PET-MAD-S 1.6 (machine-learned potential) gives I_Cl in a sheet of ClSbSe (1 in 12) a substitution energy of 0.5 eV.

rev-vdW-DF2 predicts that Sn₄Cd₃HgSe₈ (tin cadmium mercury selenide) (space group R3m) has an energy of formation of -0.3 eV/atom.

r2SCAN+D3(BJ)-ATM gives a (001)-oriented surface of CaZnO₂ (calcium zinc oxide) (space group Pnma) (16.0 Å film) a calculated smallest direct gap of 2.029 eV.

PBEsol predicts that a (001)-oriented surface of CoCu₂ intermetallic (space group I4/mmm) (22.0 Å film) has a work function of 4.7 eV.

r2SCAN+SOC gives Sc₈ZrN₆ (scandium zirconium nitride) (space group R-3) (remark: doubtful: it includes the strain energy of another functional's geometry) an energy of formation of -1.8 eV/atom.

SCAN predicts that the (001) surface of IrSb2 (space group P21/c) (9.1 Å film) (remark: doubtful: it includes the strain energy of another functional's geometry) has a surface energy of 1.1 J/m2.

PBEsol predicts that Ga_As in luzonite AsCu₃S₄ (1 in 5) has a substitution energy of -1.7 eV.

PBEsol gives NiCuAl₄ intermetallic (space group P-3m1) a lowest optical phonon at the zone centre (negative if imaginary) of 78.72 cm⁻¹.

PBEsol gives AsB₅Ga₂N₆ (space group Cm) a density of states within about 0.4 eV of the Fermi level of 0.025 states/eV per atom.

r2SCAN gives Mg_Li in KLi₂LuSb₂ (potassium lithium lutetium antimonide) (space group P-3m1) (1 in 18) a lattice constant a of 4.642 Å, a lattice constant c of 8.637 Å, a mean distance from the doped site to its 3 nearest neighbours of 2.751 Å and a change in volume per atom of 0.453 %.

PBEsol predicts that TiVO₄ (titanium vanadium oxide) (space group I-4m2) has a density of states within about 0.4 eV of the Fermi level of 0.464 states/eV per atom, a spin polarisation near the Fermi level of 83.07 %, a largest spin moment on one atom of 0.908 μB and an energy of mixing from TiO2 and VO2 in the I41/amd structure of 23.39 meV/atom.

LDA gives a (100)-oriented surface of SrCrMn₂F₈ (strontium chromium manganese fluoride) (space group Cmmm) (10.5 Å film) (remark: not the ground state; doubtful: it includes the strain energy of another functional's geometry) a surface energy of 0.5 J/m2.